Simulation summary

Formula  Space group  Functional  Remark  Result
Pt₅CuSi  P4/mmm, no. 123  PET-OMat-S (machine-learned potential)  -  E_f -0.35 eV/atom
CaH₂Te₂  P-3m1, no. 164  rVV10  without LO-TO splitting  highest-frequency Γ mode without LO–TO splitting 2005 cm⁻¹